Simulation summary

* elementary step Ru(cyclo[CH2CHCHCHCHCH])(CO)3(ads) → Ru(CO)3(ads) + cyclo[CH2CHCHCHCHCH](ads) on the Ru(10-11) surface: harmonic transition-state theory on RPBE//rev-vdW-DF2 (remark: a ligand is bound by another atom than usual; the barrier may be too low, as DFT didn't follow the whole path; the barrier may be far too high, as the path may not begin at the reactant's lowest pose) 300 °C reverse rate constant per site at unit coverages, log10(k/s⁻¹) 8.3
* breaking of the H–O bond of surface-bound OH, giving H* and O*, on Rh(111) predosed to 9.9 O per nm², 1.01 nm² of surface per periodic cell: harmonic transition-state theory on rev-vdW-DF2 (remark: this method missed its lab check on clean surfaces' barriers; the layer rearranges into a higher form than its reference, and a lower one may exist; the search may have missed a lower arrangement of the layer) 300 °C reverse rate constant per site at unit coverages, log10(k/s⁻¹) 6.7